Computed values

r2SCAN run on AlC2V5 (Immm) finished: shear modulus of elasticity = 106 GPa, E-modulus = 274 GPa
r2SCAN run on B4CoV3 (Pmm2) finished: total magnetic moment per atom = 0.00 Bohr magnetons per atom
r2SCAN+rVV10 run on NaF (100) (Fm-3m)/CdCl2 (0001) (R-3m) junction finished: interfacial work of separation = 0.205 J m-2, smallest cross-interface atomic separation = 2.95 Å, interfacial dipole = -0.280 eV
r2SCAN run on As16B2Be3Ga8GeSi2 (P1) finished: D_calc = 5.00 g/cc, energy above the lowest-energy combination of other phases = 53 meV/atom, cohesive energy E_c = 3.59 eV per atom
r2SCAN run on SiO2/HfO2 (amorphous, oxide dipole layer with B/W = 50/50) (remark: a learned potential made the glass) finished: change in threshold voltage = -0.256 V, added thickness = 3.34 Å, E_form per cation w.r.t. crystalline oxide = 0.129 eV
r2SCAN+rVV10 run on Fd-3m YRh2(110) on F-43m GaP(110) (remark: this method failed a lab check: work of separation) finished: interfacial work of separation = 2.73 J m-2
r2SCAN+rVV10 run on In (001) (I4/mmm)/4H SiC (11-20) junction (remark: this method failed a lab check: work of separation) finished: interfacial work of separation = 1.63 J m-2
r2SCAN+rVV10 run on MgI2 (0001) (P-3m1)/YVO4 (100) (I41/amd) junction finished: interfacial work of separation = 0.243 J m-2, smallest cross-interface atomic separation = 3.28 Å, interfacial dipole = -0.0595 eV